| Formula | Symmetry | Functional | Result |
|---|---|---|---|
| Sc4MgFe | F-43m | r2SCAN meta-GGA | saturation magnetization 0.036 T; electron spin polarisation at εF -8 % |
| InPuF₆ | Fm-3m, No. 225 | r2SCAN meta-GGA | saturation magnetization 0.35 T |
| Li₂PaPuCl₈ | P-1, No. 2 | r2SCAN+rVV10 | saturation magnetization 0.25 T; electron spin polarisation at εF 100 % |
| Mn₆Co₅Pt | Immm, No. 71 | r2SCAN meta-GGA | saturation magnetization 2.03 T; electron spin polarisation at εF 82 % |